Simulation summary

compound; case; theory; remark; result
(001) surface of monoclinic HfO₂, hydroxylated with 7.6 bridging OH per nm²; "reaction O-H* + O-InMe2* → (O)2InMe* + CH4 (later ligand exchange; following O-H* + InMe3 → O-InMe2* + CH4; the grafted In is bonded to two O of the surface), 1.06 nm² supercell"; RPBE//r2SCAN+rVV10; r2SCAN+rVV10 missed its lab check on barriers; "barrier height ΔE‡ 1.06 eV; Ea,rev (from adsorbed products) 1.58 eV"
α-cristobalite SiO2(101) with 4.9 single silanols per nm²; band of the O-H stretch of hydrogen-bonded OH bonded to Hf and Si (one mode per cell) at the reacting site after the step O-Hf(C5H5)(OH)2* + H2O → O-Hf(OH)3* + CpH (earlier: HfCp(NMe2)3 binds at O-H and loses NMe2 as HNMe2, then H2O replaces the grafted group's NMe2 with OH, releasing HNMe2 (twice)), 1.6 nm² cell; DFT (PBEsol); "such values missed their lab check in r2SCAN+rVV10; the product may have lower forms"; harmonic frequency 3110 1/cm
Si(100)-(2×1):F with one F on each dimer atom; "etch step (*O)(*Si)(*SiF)SiF + F(g) → (*O)(*SiF)SiF2 + *Si• (F• breaking the Si-Si back bond; O inserted in one of its back bonds), 1.18 nm² surface cell"; RPBE//r2SCAN+rVV10; "not checked against measurements; its electronic state is in doubt"; E(product) − E(separated reactants) -4.05 eV
reaction Ir(MeCp)(cod)* → Ir(cyclo[CCH2CH2CHCHCH2CH2CH])(MeCp)* + H* on Ir(100); cod: 1,5-cyclooctadiene; optB88-vdW//rev-vdW-DF2; "this method puts whole depositions too far uphill; an adsorbate's ring lies on the surface, and has nearly left its metal"; reaction energy E_rxn, non-interacting separate adsorbates -3.24 eV